The Ru_{Zr} defect in baddeleyite (zirconium(IV) oxide) (net spin 0 μB at charge -2 and 1 μB at charge -3) was studied in DD-r²SCAN (remark: a lower electronic state was found; one charge is never the lowest (negative U); from an extrapolated curve; such values missed their lab check), where its relaxation energy in charge state -3, from the equilibrium geometry of charge state -2 equals 2.14 eV.
Within r²SCAN+rVV10, a single Mo atom on free-standing graphene with a divacancy co-doped by N and O alternating over its 4 rim sites (at the transition state for passing through) (remark: the spin state depends on the k-mesh) is found to have a Hirshfeld magnetic moment of Mo of 3.16 μ_B and a total magnetic moment of 4 μ_B.
Within r²SCAN, oxygen vacancy near the a-HfO2/a-InGaZnO4 interface (5.6 Å into the amorphous HfO2 from interface 2, total charge 0, reaction: the O vacancy + H2 → 2 H on its cations) (remark: one path at one site in one model; the H2 is bound to the site; may include a change elsewhere in the stack; only H's modes are counted; not checked against measurements) is found to have a ZPE correction to Ea,fwd with ordinary hydrogen (protium) of -0.146 eV, a ZPE correction to the forward barrier (D) of -0.103 eV, a ZPE correction to the reverse activation energy (H) of -0.149 eV, a zero-point energy correction to the reverse barrier for deuterium of -0.105 eV, a zero-point energy of the products minus that of the reactants, with hydrogen of 0.003 eV and a ZPE correction to ΔE_rxn with D in place of H of 0.002 eV.
gaseous Zr(OiPr)3⁻ (anion of: triisopropoxozirconium) was studied in ωB97M-V//ωB97X-D3(BJ), where its ground-state multiplicity equals 1.
a pair of neutral Li and Sr atoms in vacuum (lowest electronic state found, classical scattering by the repulsive part of the potential, by centre-of-mass energy) was studied in scalar-relativistic LDA (remark: not checked against measurements), where its diffusion cross-section Q⁽¹⁾ at E = 100 eV equals 2.12 Å², its diffusion cross-section Q⁽¹⁾ at E = 300 eV equals 1.03 Å², its diffusion cross-section Q⁽¹⁾ at E = 1000 eV equals 0.419 Å² and its diffusion cross-section Q⁽¹⁾ at E = 3000 eV equals 0.152 Å².
Within ωB97M-V//r²SCAN+rVV10, the reaction Sc(CH3)* + 2 F* → Sc vacancy + ScF2(CH3)(g) at a top Sc atom (originally bonded to 6 F) on sixfold-coordinated site on ScF3(100) (1.62 nm² cell) (remark: not checked against measurements; includes a rearrangement of the surface; the vacancy's form may be peculiar to r2SCAN+rVV10) is found to have an E_des of the etch product of 4.55 eV.
an isolated K atom on suspended single-layer h-BN containing a hexavacancy whose 6 edge atoms are each passivated by one H (where it lands) was studied in r²SCAN+rVV10, where its Bader charge on the K atom equals 0.24 e, its Hirshfeld magnetic moment of K equals 0.69 μ_B, its total magnetic moment equals 1 μ_B and its r_min(K–N) equals 3.16 Å.
A B_{Si}-S_{Si} pair in diamond cubic elemental silicon (charge +1, C3v symmetry) was studied in HSE06 at r²SCAN's lattice, where its mean B–Si distance over 3 neighbors of the defect B atom in a 64-site cell with one k-point equals 2.050 Å and its mean S–Si distance over 3 neighbors of the defect S atom in a 64-site cell with one k-point equals 2.332 Å.
A Ga atom (bonded to 4 O; 3.25 Å from the defect) at an O vacancy holding two H (charge +2; as one H on metal and a hydroxyl; the missing O was bonded to 2 In, 1 Ga and 1 Zn; nearest metals Zn at 2.0 Å, Ga at 2.1 Å, In at 2.6 Å, In at 2.7 Å and Ga at 3.3 Å) in low-density non-crystalline InGaZnO4 (mass density 4.75 g/cm³) was studied in r²SCAN (remark: not checked against measurements; a learned potential made the glass; without the cell's charged background, about 0.2 eV higher per unit of positive charge; with the core hole its sign may differ), where its initial-state Ga 1s core-level shift (CLS) from the mean Ga binding energy in the defect-free film equals -0.14 eV and its change in the atom's initial-state Ga 1s binding energy on introducing the defect equals 0.10 eV.
amorphous Al2O3 bearing 7.2 OH per nm², with adsorbed Co(CO)3(NO) (coverage 0.90 per nm², intact) was studied in r²SCAN+rVV10 (remark: not checked against measurements; one small patch, and a learned potential made the glass; the surface is metastable, as it has a lower form), where its ΔE_ads (negative means binding) equals -0.68 eV.
the reaction AlClI2* → AlClI* + I* on Al-terminated γ-TiAl(110) was studied in r²SCAN+rVV10//rev-vdW-DF2 (remark: this method puts whole depositions too far uphill; the slab's lower magnetic state isn't used), where its reaction energy relative to isolated adsorbed species, without coadsorbate interactions equals 0.02 eV.
An N atom (bonded to 2 C, and to Al of the surface) of intact adsorbed pyridine on bare, unpassivated (110) NiAl (coverage 1.08 per nm²) was studied in r²SCAN on r²SCAN+rVV10 geometries, where its Bader atomic charge q(N) in the electronic ground state equals -1.48 e, its atoms-in-molecules (AIM) charge on N with the core vacancy present and its charge counted equals -1.34 e and its increase in the adsorbate's Bader electron population with the core hole (an overestimate of the charge transfer) equals 0.88.